First-principles data

the reaction H2O* + F* → HF* + OH* on Ir(100)
functional: optB88-vdW//rev-vdW-DF2
remark: not checked against measurements
ΔE of reaction with adsorbates at infinite separation: 0.04 eV

the reaction Rh(C2H4)(acac)* → Rh(acac)* + C2H4* on Rh(100), acac: acetylacetonate
functional: rev-vdW-DF2
remark: this method puts whole depositions too far uphill
ΔE of reaction with adsorbates at infinite separation: 0.18 eV

decomposition of SiBrN(CH3)2* into SiN(CH3)2* and Br* over Si/Ti-terminated TiSi2(131) in the C54 phase (lattice constants ordered a < b < c)
functional: rev-vdW-DF2
remark: not checked against measurements; a pose with a barely broken bond is lower
ΔE of reaction with adsorbates at infinite separation: -1.21 eV

otherwise H-covered Ge(110), reaction I* + H* → HI(g) (recombinative desorption) at two top atoms that face each other across a trough (Ge-I and Ge-H), 1.36 nm² cell
functional: HSE06-D3(BJ)//r²SCAN+rVV10
remark: not checked against measurements
energy of reaction to the separated products: 2.85 eV

elementary step AlI2* + NiCl2* → AlClI2* + NiCl* on Al-terminated NiAl(100)
functional: rev-vdW-DF2
remark: this method puts whole depositions too far uphill; an adsorbate has partly split
ΔE of reaction with adsorbates at infinite separation: -0.03 eV

Si0.5Ge0.5(100)-(2×1) with its dimer atoms each bearing one Cl, etch step (*Si)GeCl3 + H(g) → *Si• + GeHCl3(g) (H• breaking the last Ge-Si back bond, from the Ge side; once the site has reacted with 2 Cl2), Ge site, starting bonds (Å): Cl 2.17, Cl 2.17, Cl 2.17, Si 2.52, cell 1.22 nm²
functional: rev-vdW-DF2//r²SCAN+rVV10
remark: not checked against measurements; includes the strain of a crowded layer; one random arrangement of the alloy; other bonds change too
reaction energy at infinite separation of both reactants and products: -3.02 eV

Ga2O3 in the amorphous state, reaction Ga-O + H2 → Ga-H + H-O of one molecule with one Ga-O bond, at one 1.78 Å bond selected for low transition-state and product energies, attacked Ga coordinated by 4 O, leaving O by 2 Ga, Ga–O–Ga angle 140°
functional: r²SCAN+rVV10
remark: this method missed its lab check on reaction energies; a learned potential made the glass; other bonds change too; the search is unsure in glasses with a metal; reducing the cations instead may be far more favourable; the attacked bond doesn't fully break
energy change on reaction, starting from the free gas and the gas-free glass (negative when favoured): -0.66 eV

H-covered AlN(000-1), reaction AlCl3(g) + H* → AlCl2* + HCl(g) (exchange with a surface group; the molecule's Cl atom bonds to the surface group's H atom, and the rest of the molecule stays on the surface) at a surface N atom, H on three top atoms in four, 1.00 nm² cell
functional: HSE06-D3(BJ)//r²SCAN+rVV10
remark: not checked against measurements
energy of reaction ΔE_r (reactants and products both separated): -0.81 eV

reaction N2H4* → NH2NH* + H* on Ru(10-15) precovered with 2.2 TMM per nm², 1.35 nm² cell, tmm: trimethylenemethane
functional: rev-vdW-DF2
remark: not checked against measurements; the layer rearranges into a lower form than its reference; the layer has a lower arrangement that the search missed; the search may have missed a lower arrangement of the layer
ΔE of reaction with adsorbates at infinite separation: -0.54 eV

hydrogen transfer to the surface (SiH4* → SiH3* + H*) on tetragonal WSi2(112) with Si termination and an initial Si adatom density of 14.5 nm⁻², 1.24 nm² surface supercell
functional: rev-vdW-DF2
remark: not checked against measurements; the surface itself rearranges; the layer rearranges into a lower form than its reference; an adsorbed state may be short-lived; the search may have missed a lower arrangement of the layer
ΔE of reaction with adsorbates at infinite separation: -1.31 eV

HCN* → CH* + N*, Al/Cu-terminated η2-CuAl(001), axes b < c < a
functional: optB88-vdW//rev-vdW-DF2
remark: not checked against measurements
ΔE of reaction with adsorbates at infinite separation: -0.06 eV

adsorbate-free InP(110), reaction Bi (adatom) + P (top layer) → Bi (top layer) + P (adatom) (an adatom's exchange into the top layer), surface cell area 1.47 nm²
functional: rev-vdW-DF2//r²SCAN+rVV10
remark: not checked against measurements
energy of the products relative to the reactants: 0.69 eV
reaction energy into the product at the optimal site identified: 0.58 eV